| compound | theory | remark | ΔG_ads (harmonic approximation, 200 °C, 10 Pa) [eV] | ΔG_ads (harmonic approximation, 300 °C, 10 Pa) [eV] | ΔG_ads (harmonic approximation, 400 °C, 10 Pa) [eV] |
|---|---|---|---|---|---|
| CH3CHCH2 adsorbed on Co(0001) | rev-vdW-DF2 | this method missed its lab check on binding energies | 0.13 | 0.40 | 0.66 |
| Al(CH3)2Cp adsorbed on Al/Ir-terminated IrAl(110) | r2SCAN+rVV10//rev-vdW-DF2 | the same calculation in rev-vdW-DF2 missed its lab check on binding energies | -1.97 | -1.62 | -1.28 |
| CH3CH2CH3 on the (111) surface of iridium | r2SCAN+rVV10//rev-vdW-DF2 | the same calculation in rev-vdW-DF2 missed its lab check on binding energies | 0.53 | 0.75 | 0.96 |
| NH3(ads) on β-Mo2N(001) (Mo/N-term.) | optB88-vdW//rev-vdW-DF2 | the same calculation in rev-vdW-DF2 missed its lab check on binding energies; the program warned about an electronic state | -0.17 | 0.05 | 0.26 |